LAK gives the (10-10) surface of ScGaN2 (R-3m) (5.4 Å film) an ionization potential of 3.70 eV. DFT (PBEsol) predicts that ScNbPt₂Sn₂(100) (Pmn2₁, no. 31) (8.8 Å thin film) has an ionization potential of 4.22 eV. HSE06+D3 gives a 2D sheet of ordered SnS₁.₅Se₀.₅ (C2/m, no. 12) (1-layer) an ionization potential of 6.87 eV. MVS predicts that a 2D sheet of MoSSe (remark: doubtful) has an ionization potential of 6.30 eV. HSE06 hybrid DFT gives Pb₃SnS₃Se(112̄0) (R3m, no. 160) (10.4 Å thin film) (remark: doubtful: the cell's symmetry or starting geometry may have kept it from a lower structure) an ionization potential of 4.73 eV. HSE06 hybrid DFT predicts that the (100) surface of Fr5Br4I (Immm) (7.9 Å film) has an ionization potential of 5.73 eV. r2SCAN meta-GGA gives a 2D sheet of SiTe₂ an ionization potential of 5.41 eV. DFT (PBEsol) predicts that Cs₂MoOCl₅(100) (I4mm, no. 107) (3.6 Å thin film) has an ionization potential of 5.17 eV. HISS gives the (11-20) surface of SrUO4 (R-3m) (3.9 Å film) an ionization potential of 6.24 eV. HISS+SOC predicts that Pb₂PdCl₆(001) (P2₁/c, no. 14) (4.0 Å thin film) has an ionization potential of 8.14 eV. r2SCAN meta-GGA predicts that a (001) film of Lu2ZrO5 (about 11 Å thick (on the ordered crystal's own axes)) has an ionization potential of 4.72 eV. DFT-LDA predicts that Pb₅CdS₆(010) (C2/m, no. 12) (18.5 Å thin film) has an ionization potential of 4.68 eV.